DFT results

## orthorhombic LaAsTe (001)/tetragonal AlInAs2 (001) [zincblende (100)]
r2SCAN+rVV10 with HSE06 band edges results
conduction band step from AlInAs2 to LaAsTe: -1.10 eV

## a-ZrO2–Fe3Cd interface
r2SCAN results
remark: a learned potential made the glass; this method failed a lab check: effective work function on HfO₂
effective gate work function φm,eff: 3.922 eV